First-principles data

| compound | case | theory | remark | net growth per cycle of ruthenium at a deposition temperature of 200 °C [atoms/nm²] |
|---|---|---|---|---|
| thermal atomic layer deposition of ruthenium on Ru(0001) with (ethylbenzene)(1,3-butadiene)ruthenium (EBBDRu) followed by NH3 and then H2 | doses: 10 Pa for 2 s then 100 Pa for 10 s then 100 Pa for 10 s, with 5 s purges, PhEt: ethylbenzene | a mean-field microkinetic model on RPBE//rev-vdW-DF2 (worse than guessing on published processes) | this model missed its lab check; the precursor already loosens a ligand as it lands; the model has no sink for the precursor's carbon, so any that stays limits growth; no growth of Ru, with solid C favoured; that may be false, as this functional puts deposition too far uphill; not yet steady | 0.023 |